PBE run on HfZrVTiO8 (space group Cmm2) finished: net spin moment = 0.08 μB/atom
MACE-MPA-0 (machine-learned potential) run on WSiC2 (space group P3m1), V_C (q = 0) defect (next to 1 Si and 3 W), 36-atom cell, μi = μi(pure element) finished: defect formation energy = 0.57 eV